LC-ωPBE-D3(BJ)/SMD//B3LYP-D4 gives wet-chemical scission of the titanium silicate model compound TiF3–OSi(OH)3 at its Ti–O bond by aqueous H2O2 along a pathway that conserves the O–O bond (microsolvated by 3 extra waters, 1 mol/L etchant, metal binds the entering ligand first) (remark: this method missed its lab check; the metal has fewer neighbors than in many solids, so may react far more easily than its film; the metal may hold too few waters; ωB97M-V's barriers on metals are below measured ones; forms with a further bridge, which can be much lower, were left out) an activation free energy at 25 °C (largest rise from the reactants or any earlier minimum) of 29.7 kJ/mol and a log10(k_Eyring/s⁻¹) per bond at 25 °C with 1 mol/L etchant of 7.6.
RPBE//r2SCAN+rVV10 predicts that the ligand transfer Cl* + Hacac → acac* + HCl, which hands acac to a top Hf atom (originally bonded to 4 O and 3 Cl) on chlorine-terminated m-HfO2(-111) with a Cl surface density of 9.2 nm⁻² (periodic surface cell, 1.31 nm² in area) (remark: r2SCAN+rVV10 missed its lab check on barriers; a far lower form of the product probably exists; a higher saddle may lie on the way; a lower path may exist; includes the strain of a crowded layer) has a reverse activation barrier relative to the adsorbed products of 0.78 eV.
r2SCAN with semicore states predicts that a Ga atom (bonded to 5 O at 1.83 to 2.04 Å) in amorphous In-Ga-Zn oxide (In:Ga:Zn = 2:3:1) (defect-free, quenched sample 5) (remark: such values missed their lab check; a learned potential made the glass) has a ⁷¹Ga QCC (C_Q) of -14.1 MHz.
r2SCAN+rVV10 predicts that Mg3 adsorbed on clean wurtzite ZnO(10-10) (without surface reaction) (remark: this method missed its lab check; a larger cell may hold a lower, longer shape; rests on an intact structure that is metastable against reacting with the surface) has a relative energy of the upright or heaped isomer with respect to the flat-lying isomer of 0.47 eV.
PBE0-D3(BJ)/SMD//B3LYP-D4 with 12 explicit outer waters predicts that the loss of H⁺ and H2O from [Co(C4H4O6)(H2O)4]⁺ to give [Co(C4H3O6)(H2O)3] in water (ligand, in any protonation state: L-tartrate) (remark: the same calculation in ωB97M-V/SMD missed its lab check; the method's mean absolute error on like measurements is 2.2 log units) has a pKa (25 °C) of 0.3.
HISS + one-dimensional multiphonon theory with HSE06 coupling predicts that the carbon-chlorine pair (CSi–ClC) in 4H-SiC (hexagonal (h) C site and quasicubic (k) Si site, spin moment 1 μB (q = +2) and 0 μB (q = +1), metastable at q = +2) (remark: such values missed their lab check badly, and real capture can be far faster) has a hole capture cross section by direct multiphonon emission at 300 K for the defect in charge state +1 of 1.3e-23 cm².
DFT (PBEsol) gives O atoms randomly occupying interstitial sites in orthorhombic TiSi2 in Cmcm, #63 (3.0 per 100 lattice sites, begun on the site that a later DFT search found) a density of states at the Fermi level of 0.30 states/(eV atom).
PBEsol on r2SCAN geometries predicts that Ti on Al's site in PtAl2 in Fm-3m (rich limits set by the pure elements or spontaneous vacancies, ignoring other compounds) (remark: not checked against measurements) has a defect formation energy of dissolved Ti, Pt-rich chemical potentials, bulk Ti reference of -0.79 eV and a defect formation energy of dissolved Ti, Al-rich chemical potentials, bulk Ti reference of 0.51 eV.
RPBE//r2SCAN+rVV10 predicts that the reaction Ga (adatom) + Si (top layer) → Ga (top layer) + Si (adatom) (an adatom's exchange into the top layer) on clean Si(001)-2x1 with its in-plane lattice constant changed by +1.5% (slab model with a 2.44 nm² lateral cell) (remark: not checked against measurements; a bare dimer is flat rather than buckled in some state; its electronic state is in doubt; on this stretched face a flat dimer may be lower) has an activation energy (largest minimum-to-saddle rise) of 1.47 eV and an activation energy of the reverse step, largest rise from a minimum to a saddle of 0.92 eV.
optB88-vdW//rev-vdW-DF2 gives the reaction Ru(CO)4* → Ru(CO)3* + CO* on Ru(0001) precovered with 7.9 O per nm² (1.02 nm² cell) (remark: the same calculation in rev-vdW-DF2 missed its lab check on clean surfaces' barriers; a ligand is bound by another atom than usual) a reaction barrier measured from the adsorbed reactant of 0.15 eV.
one-shot HSE06 on r2SCAN+rVV10 orbitals and geometries predicts that a freestanding ZrO2 membrane with (011) faces and 8 cation layers, derived from the polar oIII polymorph (Pca2_1) (polar c axis, coverage of 3 HCl per 38 Å² on each face) (remark: not checked against measurements; it may have no barrier to the lower form; sensitive to the arrangement of H; only metastable; the k-mesh can miss a band edge) has a depth of the bulk conduction band minimum below the vacuum level of the negative polar face of 3.61 eV.
PBEsol ΔSCF on r2SCAN+rVV10 geometries gives a Si atom (in Cl5Si2; bonded to 2 Cl and Si, and to P of the surface) of reacted Si2Cl6 (split into Cl5Si2 (on P) and Cl (on In)) on clean InP(110) (coverage 0.68 × 10¹⁴ cm⁻²) (remark: its lab check passed, but had no case like this; other products may be lower) a Si 2p3/2 binding energy (referenced to the vacuum level of the adsorbate-free surface, calibrated to one measured line) of 106.91 eV.
harmonic transition-state theory on r2SCAN+rVV10//rev-vdW-DF2 gives the surface step HfNI3* + H* → HfNI2* + HI* on the Hf/N-terminated (100) face of HfN (remark: the same calculation in rev-vdW-DF2 missed its lab check on barriers; freeing the products takes more than this barrier; a much lower path may exist; the path's real top is probably higher; only an estimate, as no saddle converged; a reactant or product has no intact minimum) a log10 of the forward reaction rate per site in s⁻¹ at unit coverages and 200 °C of -16.7, a log10 of the forward reaction rate per site in s⁻¹ at unit coverages and 300 °C of -11.5 and a log10 of the forward reaction rate per site in s⁻¹ at unit coverages and 400 °C of -7.9.
HSE06-D3(BJ)//r2SCAN+rVV10 gives the reaction O-AlMeCl* + H → O-AlMe* + HCl (ligand's removal by a hydrogen atom; following O-H* + AlMe2Cl → O-AlMeCl* + CH4; the grafted Al is bonded to one O and one OH of the surface) on OH-terminated α-cristobalite SiO2(101) with 4.9 OH nm⁻² as single silanols (simulation box cross-sectional area: 1.63 nm2) (remark: not checked against measurements; no other adsorption site was searched) an initial-state adsorption energy ΔE_ads (negative if energetically favourable) of -0.04 eV.
r2SCAN+rVV10 gives the reaction Si-H* + Cu(hfac)(vtms) → Si-Cu(vtms)* + Hhfac (ligand exchange on a hydrogen-ended surface; vtms = vinyltrimethylsilane) on (2×1) dimer reconstruction of silicon (100) bearing one chemisorbed hydrogen atom on each dimer atom (simulation box cross-sectional area: 1.18 nm2) (remark: not checked against measurements) an overall barrier E_b (biggest climb from any state to a downstream state, up to and including desorption) of 1.61 eV.
rev-vdW-DF2//r2SCAN+rVV10 gives the removal of one surface atom as AlBr3(g) on partially Br-exchanged AlN(10-10) (4.3 NH2 per nm² replaced by Br), originally with one NH2 on each top Al and one H on each top N (periodic surface cell, 0.93 nm² in area) (remark: not checked against measurements; an upper bound) a minimum removal energy over the sites sampled, any ligands coming from the surface of 9.55 eV.
binary-encounter-Bethe (BEB) theory on G0W0 levels//ωB97X-D3(BJ) gives gaseous Al(OSiH3) (name: (siloxo)aluminium) (remark: this method missed its lab check) a maximum total electron ionization cross section σ_max of 9.22 Å².
r2SCAN with semicore states gives an O atom (bonded to 3 In at 2.07 to 2.21 Å) in In2O3 in the amorphous state (non-defective cell, melt-quench realization 6) (remark: such values missed their lab check; a learned potential made the glass) a nuclear quadrupole coupling constant C_Q of ¹⁷O of 3.29 MHz.
r2SCAN + one-dimensional multiphonon theory with HSE06 coupling gives P on Si's site in Si2N2O in Cmc21 (net spin 1 μB at charge 0 and 0 μB at charge -1) (remark: one charge is never the lowest (negative U); it has rearranged away from the named sites; one vibration describes it poorly; such values missed their lab check badly, and real capture can be far faster) a direct NMP electron capture cross section, 300 K, charge state 0 of 2.2e-14 cm².
DFT (r2SCAN) gives a Zn atom (bonded to 4 O; 2.14 Å from the defect) at an O vacancy (charge 0; the missing O was bonded to 1 In, 1 Ga and 2 Zn; nearest metals In at 1.6 Å, Ga at 1.9 Å, Zn at 2.1 Å, Zn at 2.1 Å and Zn at 3.5 Å) in amorphous multicomponent oxide with In, Ga and Zn cations in a mole ratio of 1:3:6 (remark: not checked against measurements; a learned potential made the glass; with the core hole its sign may differ) a ΔE_B(Zn 1s, initial state) with respect to the pristine-film Zn average of 0.22 eV and an initial-state Zn 1s core-level binding energy shift relative to the same atom in the defect-free structure of 0.13 eV.
r2SCAN with semicore states predicts that an In atom (bonded to 5 O at 2.07 to 2.30 Å) in amorphous multicomponent oxide with In, Ga and Zn cations in a mole ratio of 3:2:1 (non-defective cell, melt-quench realization 6) (remark: such values missed their lab check, which had only other elements; a learned potential made the glass) has a ¹¹⁵In NQCC (C_Q) of 264 MHz.
r2SCAN+rVV10 on rescaled r2SCAN geometries gives B migration by the interstitial mechanism in ZrSi2 in Cmcm (at rest B takes a site of Si and pushes that atom out) (remark: not checked against measurements; an unconverged hop may be higher) an E_m in the (010) plane (w/o ZPE) of 1.23 eV and an activation energy for migration in the (010) plane including r2SCAN zero-point energy of 1.22 eV.
PBEsol on r2SCAN geometries gives Mn on W's site at the coherent twin boundary on (112) in W in Im-3m (remark: not checked against measurements; this method finds another magnetic state) an E_seg at the site nearest the fault plane, negative for binding of -0.033 eV and a ΔE_seg (most favorable site near the fault, negative = segregation favored) of -0.260 eV.
DFT (PBEsol) predicts that (Mg, Nb) co-doped monoclinic ZrO2 (P21/c) with 6.25% Mg and 12.5% Nb on the cation sites (fully relaxed, single Zr26Nb4Mg2O64 SQS) (remark: not checked against measurements) has an energy difference from the polar Pca2_1 phase, E − E(Pca2_1) of -62.7 meV per formula unit.
ωB97X-D3(BJ) gives SiH3N(CH3)2 + CH3SH → SiH3SCH3 + HN(CH3)2 (gas-phase protonolysis) a Si–S internuclear separation for the new bond in the first-listed product of 2.12 Å, a Si–S Mayer bond order in the first product (new bond) of 1.14, a net atomic charge of Si in the first product by Hirshfeld partitioning of 0.28 e, a H-N distance (new bond, second product) of 1.01 Å and a MBO of the newly formed H–N bond in product 2 of 0.98.
r2SCAN+rVV10 predicts that zinc blende AlN with Ga on 4.17% of the cation sites and Y on 4.17% of the cation sites (stress-free, one quasi-random Al44Ga2Y2N48 cell) has an effective coordination number (ECN) of N of 3.9 and an average length of bonds to N of 1.901 Å.
DD-r2SCAN predicts that Sn on In's site next to W on In's site in InGaZnO4 in P2/m (with its cations ordered, on the In site with 6 O neighbours at a mean 2.19 Å and the In site with 6 O neighbours at a mean 2.19 Å, net spin 1 μB at charge +3 and 2 μB at charge +2, in a metastable form at charge +3) (remark: the pair isn't bound at some charges) has a (2+/3+) charge transition level above the VBM of 2.66 eV and a (2+/3+) charge transition level below the CBM of 1.42 eV.
RPBE gives a supported Re_2 cluster on bare c-TaN(100) with a distorted substrate (without surface reaction) (remark: the same calculation in r2SCAN+rVV10 missed its lab check; rests on an intact structure that is metastable against reacting with the surface; a soft, vacancy-free slab, unlike the real crystal) a relative energy of the upright or heaped isomer with respect to the flat-lying isomer of 2.23 eV.
r2SCAN-D4 on a saddle from the learned potential OrbMol-v2 gives the gas-phase ligand exchange IrHF5 + BH3 → IrH2F4 + BH2F (remark: not checked against measurements; DFT didn't confirm this saddle; strong spin-orbit coupling is left out) an electronic energy of the doublet transition state relative to the separated reactants of 50.5 kJ/mol.
r2SCAN on HSE06 geometries predicts that F on O's site next to Zr on Y's site in cubic Y2O3 in Ia-3 (charge -1, spin 1/2, on the Y site with 6 O at a mean 2.28 Å, about C1 symmetry, nucleus: Y with 6 O at 2.24 to 2.38 Å, 3.71 Å from the atom with the most spin) (remark: hardly checked against measurements for such a metal; the orbital term is left out, and may be large; the isotropic part lacks core polarization) has a ⁸⁹Y Fermi contact coupling a_iso of -18.4 MHz and an A_dip(⁸⁹Y) (A∥ = A_iso + 2A_dip) of -3.08 MHz.
ωB97M-V/C-PCM//B3LYP-D4 predicts that the aqueous cleavage of the Si-C bond of SiF3-CH2SiH3 (a cluster model of SiC or SiCO) by water (helped by ethylenediamine) (3 further explicit waters, etchant at 1 mol/L, an alternative to the lowest path found, associative path) (remark: this method missed its lab check) has an activation free energy at 25 °C (largest rise from the reactants or any earlier minimum) of 140.6 kJ/mol.
DD-PBE0 on r2SCAN geometries predicts that an interstitial Sc atom in fluorinated silicate glass (SiOF) containing 7% F (for q = 0, averaged over cells with only the lowest-energy site of each counted) (remark: not checked against measurements; the glass is a bond-switching model) has an E_sol (ref. free Sc atom) of -2.33 eV.